Calculated properties

wurtzite gallium mononitride (P6₃mc), Si at the Ga position next to a Ga-site vacancy, charge +1, spin 3/2, about C1 symmetry, nucleus: Ga with 4 N at 1.92 to 1.98 Å, 5.16 Å from the atom with the most spin / PBEsol on HSE06 geometries (remark: a state with opposed spins is lower; the ground state is unsure) / quadrupole coupling eQVzz/h of ⁶⁹Ga: -12.5 MHz / net spin on the atom (in its Voronoi cell): -0.002 electrons